Calculated properties

CuAgAu₄ in #65; DFT-r2SCAN; ρλ along the worst axis: 10.1 ×10⁻¹⁶ Ω m²
Mg₃Pd₁₂Au in #123; DFT-r2SCAN; unscreened Drude plasma energy: 5.04 eV; minimum unscreened plasma energy over polarizations: 4.90 eV; Q_LSP (−ε′/ε″) at 633 nm: 0.56; solar absorptance of an opaque sample: 31 %; luminous transmittance of a 10 nm thick film: 27 %; hyperbolic window width: 0.00 eV
K₂NbBr₄F₂ in #12; r2SCAN+rVV10 shifted to the HSE06 gap; n_∞: 1.79; clamped-ion dielectric permittivity ε(∞): 3.19; refractive index at 589 nm: 1.83; birefringence Δn at long wavelengths: 0.152; refractive-index anisotropy at 589 nm: 0.186; direct-transition absorption onset at α = 1 × 10⁴ cm⁻¹: 3.10 eV
CaLaNi in #63; DFT-r2SCAN; stiffness coefficient c44: 20.8 GPa; stiffness coefficient c55: 8.7 GPa; stiffness coefficient c66: 12.0 GPa
Ba₄ZrV₃O₁₂ in #5; r2SCAN+U; average Bader charge of Ba: 1.61 e; average Bader charge of Zr: 2.62 e; average Bader charge of V: 2.15 e; average Bader charge of O: -1.29 e
Y₃Pd₇Ge₂ in #139; DFT-r2SCAN; CIE L*: 79; redness (a*): -3; yellowness (b*): 7; chroma C*: 7
ZnZrNb₂O₈ in #3; DFT-r2SCAN; compression modulus: 166 GPa
TaIrS₄ in #31; r2SCAN+SOC; valence-band spin splitting: 1 meV; CB spin splitting: 10 meV; conduction-band spin-splitting coefficient α: 0.14 eV Å
ScNi₄Ga₂Al in #166; DFT-r2SCAN; 450 nm reflectance: 42 %; 550 nm reflectance: 49 %; 633 nm reflectance: 50 %; 650 nm reflectance: 50 %
SrYGa2 in P4/mmm; DFT-r2SCAN; V_zz(Ga): 1.42 ×10²¹ V/m²; η of the EFG at Ga: 0.00; unsigned quadrupole coupling constant (QCC) of Ga: 5.86 MHz; highest zero-field quadrupole resonance frequency of the Ga nuclei: 2.93 MHz
Ca₃Ag₅F₁₂ in #189; DFT-r2SCAN; d_NN(Ca–F): 2.18 Å; d_NN(Ag–F): 2.31 Å
CsMo(SO₄)₂ in #147; r2SCAN+U; 300 K effective density of valence-band states N_V: 1.4e+21 per cm³; valence-band separation E_v1 − E_v2 within the VBM spin channel: 0.30 eV; absolute energy difference between the majority- and minority-spin VBMs: 1.43 eV